Calculated properties

Calculations on a (1 1 1) slab of Cu3Au-type Ni3In with RPBE yield an adsorption energy of H by RPBE of -0.62 eV, an adsorption energy of N by RPBE of 0.04 eV and an adsorption energy of H less that of N by RPBE of -0.662 eV. With RPBE, we obtain for a (0001) slab of InZr3N2 [P63/mmc] (slab: large) an adsorption energy of H by RPBE of -1.31 eV.